First-principles data

r²SCAN gives the (10-11) surface of TaP [P63/mmc] a work function of 4.0 eV.
r2SCAN+rVV10 predicts that the (011) surface of CuAsTe [Pnma] has a work function of 5.0 eV.
r²SCAN gives the (101) surface of ScPt2In2 [Pmmn] a work function of 4.2 eV.
r²SCAN predicts that the (311) surface of ZrCu2Zn [Fm-3m] has a work function of 4.1 eV.
r2SCAN+rVV10 predicts that the (101) surface of ordered Na0.5Li0.5NbTe2 [C2/m] has a work function of 4.1 eV.
r²SCAN gives the (110) surface of LiNiAl2 [P4/mmm] (no spin) a work function of 4.0 eV.
r²SCAN gives the (110) surface of Cu2NiSi [F-43m] (spin polarisation off) a work function of 5.0 eV.
r2SCAN+rVV10 predicts that the (10-12) surface of Ba3Cu4P2 [P-3m1] has a work function of 2.3 eV.
r²SCAN gives the (110) surface of MnRuTe [F-43m] a work function of 4.4 eV.
r²SCAN gives the (11-20) surface of Nb3Mo2Ge3C [P63/mcm] a work function of 4.5 eV.
r²SCAN gives the (111) surface of beta1-Cu3Al [Fm-3m] a work function of 4.5 eV.
r²SCAN predicts that the (0001) surface of Hf4In3C2 [P63/mmc] has a work function of 4.2 eV.